Simulation summary

Compound, Symmetry, Theory, Result
CrSi₂O₇, C2, DFT (r2SCAN), density 2.37 g/cm³; ΔE vs. competing phases 36 meV/atom; E_coh 5.72 eV/atom
In₂Ge₂O₇, P2₁/c, r2SCAN+rVV10, density 5.78 g/cm³; ΔE vs. competing phases 38 meV/atom; E_coh 4.91 eV/atom
Hf₃MnBe₅, P-62m, DFT (r2SCAN), density 8.56 g/cm³; ΔE vs. competing phases 97 meV/atom; E_coh 4.69 eV/atom; D(EF) 0.31 per eV per atom
FeNi₃, Pmmn, DFT (r2SCAN), density 8.89 g/cm³; ΔE vs. competing phases 37 meV/atom; E_coh 4.75 eV/atom; D(EF) 0.71 per eV per atom
Pb₂₆TeSe₂₇, I4/mmm, DFT (r2SCAN), density 7.96 g/cm³; ΔE vs. competing phases 23 meV/atom; E_coh 3.29 eV/atom
Cs₂La₂S₃, R-3m, rev-vdW-DF2, density 4.20 g/cm³; ΔE vs. competing phases 46 meV/atom; D(EF) 0.51 per eV per atom
AgVTeO₆, P-31c, DFT (r2SCAN), density 5.61 g/cm³; ΔE vs. competing phases 36 meV/atom; E_coh 4.39 eV/atom
Y₄NiV₃O₁₆, C222, r2SCAN+U, density 4.29 g/cm³; ΔE vs. competing phases 112 meV/atom
Ta5Se11, Cmcm, r2SCAN+rVV10, density 8.01 g/cm³; ΔE vs. competing phases 38 meV/atom; E_coh 5.32 eV/atom; D(EF) 0.24 per eV per atom
Li₄Mg₂Mn₂Sc₃AlO₁₂, C2, r2SCAN+U, density 3.85 g/cm³; ΔE vs. competing phases 40 meV/atom
HfNb3Re2B4, Amm2, DFT (r2SCAN), density 11.87 g/cm³; ΔE vs. competing phases -8 meV/atom; E_coh 7.32 eV/atom; D(EF) 0.28 per eV per atom
La₂₂EuThCu₂₄Bi₃₂, I-4, r2SCAN+rVV10, density 9.63 g/cm³; ΔE vs. competing phases 11 meV/atom; E_coh 4.30 eV/atom
K5TlBi4Se2S8, R-3m, r2SCAN+rVV10, density 5.06 g/cm³; ΔE vs. competing phases 18 meV/atom
BaAc₅Sb₂Te₃S, P4/mmm, r2SCAN+rVV10, density 7.23 g/cm³; ΔE vs. competing phases 58 meV/atom; E_coh 4.94 eV/atom; D(EF) 0.38 per eV per atom
SrIrO₃, Pnma, DFT (r2SCAN), density 7.99 g/cm³; ΔE vs. competing phases 53 meV/atom; E_coh 5.28 eV/atom; D(EF) 0.38 per eV per atom
CuZn7Ge8N16, P1, DFT (r2SCAN), density 6.08 g/cm³; ΔE vs. competing phases 42 meV/atom; E_coh 4.07 eV/atom
Sn₃Ge₅O₁₂, R-3, DFT (r2SCAN), density 5.03 g/cm³; ΔE vs. competing phases 21 meV/atom; E_coh 4.80 eV/atom
Zr₂BN, R-3m, DFT (r2SCAN), density 6.62 g/cm³; ΔE vs. competing phases 52 meV/atom; E_coh 6.94 eV/atom; D(EF) 0.29 per eV per atom
RuAsP₃, P1, r2SCAN+rVV10, density 5.47 g/cm³; ΔE vs. competing phases 51 meV/atom; E_coh 4.52 eV/atom
AgTaTeO₆, P2/c, DFT (r2SCAN), density 6.89 g/cm³; E_coh 5.00 eV/atom
RhPt₄Ga₂, Ibam, DFT (r2SCAN), density 16.20 g/cm³; ΔE vs. competing phases 88 meV/atom; E_coh 5.25 eV/atom; D(EF) 0.49 per eV per atom
NiTi₇O₁₆, P2₁/m, r2SCAN+U, density 4.00 g/cm³; ΔE vs. competing phases 64 meV/atom
Ba₂SrLa₂Al₂O₉, I4/mmm, DFT (r2SCAN), density 6.09 g/cm³; E_coh 6.21 eV/atom
NiCuSn₂, P-3m1, DFT (r2SCAN), density 8.43 g/cm³; ΔE vs. competing phases 11 meV/atom; E_coh 3.88 eV/atom; D(EF) 0.37 per eV per atom